With r2SCAN meta-GGA, we obtain for PuSe2O6 [P2_1/c] a magnetisation μ0M of 0.35 T.
With r2SCAN+U, we obtain for VZnMg30O32 [P4/mmm] a magnetisation μ0M of 0.059 T.
Calculations on YCu3V4O12 [C2/m] with r2SCAN+U yield a magnetisation μ0M of 0.12 T and a spin polarization at EF of 100 %.
With r2SCAN meta-GGA, we obtain for NaEuAg2In4 [Amm2] a magnetisation μ0M of 0.43 T and a spin polarization at EF of 15 %.
With r2SCAN meta-GGA, we obtain for Fe2U3C5 [I4/mmm] a magnetisation μ0M of 0.12 T and a spin polarization at EF of -47 %.
Calculations on Tutton salt K2Co(SO4)2·6H2O with r2SCAN+U yield a magnetisation μ0M of 0.11 T.
With r2SCAN meta-GGA, we obtain for GaZn2Ba8 [C2/m] a magnetisation μ0M of 0.006 T and a spin polarization at EF of -26 %.
With r2SCAN meta-GGA, we obtain for Fe8Zr3Hf [R3m] a magnetisation μ0M of 0.94 T and a spin polarization at EF of 2 %.